reaction Ru(cymene)(chd)* → Ru(chd)* + cymene* on Ru(0001), chd: 1,3-cyclohexadiene, cymene: p-cymene / RPBE//rev-vdW-DF2 (remark: the path may rise further; only an estimate, as no saddle converged; the reactant is unbound in this method, so this means little) / transition-state energy relative to the adsorbed reactant 1.08 eV